First-principles data

HfPdSe4 (P2/m), +3% biaxial strain in the (100) plane, other dimensions held by rev-vdW-DF2 → energy relative to the unstrained structure 14.31 meV/atom, mean in-plane stress (negative in compression) 3.290 GPa
zirconium nitride (P6$_{3}$/mmc, #194), -0.5% biaxial strain in the (0001) plane by r2SCAN → DOS near E$_{F}$ (about ±0.2 eV) 0.268 states/eV per atom
WHf3O8 (Cmmm) by PET-OMat-S (machine-learned potential) → mean atomic volume 12.6 Å3/atom
Ti-Fe-Pt-Ni compound TiFePtNi (Pmmm, #47) by PBE → DOS near E$_{F}$ (about ±0.2 eV) 0.473 states/eV per atom, ⟨v$_{F}$⟩ 3.159 10⁵ m/s, spin polarization P close to the Fermi level -83.72 %, maximum site-projected spin moment 2.211 μB
ordered Hf$_{0.25}$Ti$_{0.75}$O$_{2}$ (Cm, #8), -1.2% biaxial strain in the (001) plane by GFN1-xTB (tight binding) → energy relative to the unstrained structure 2.655 meV/atom, mean in-plane stress (negative in compression) -3.220 GPa
Li2TaSbO6 (R-3) by PBE → mean atomic volume 10.8 Å3/atom
lithium manganese chloride (Li$_{6}$MnCl$_{8}$) (Fm$\bar{3}$m, #225) by HSEsol → magnetic moment 0.33 Bohr magnetons per atom
gadolinium nickel germanide (GdNi$_{9}$Ge$_{2}$) (I4$_{1}$/amd, #141) by PBE+U → lattice constant a 9.897 Å, c 6.270 Å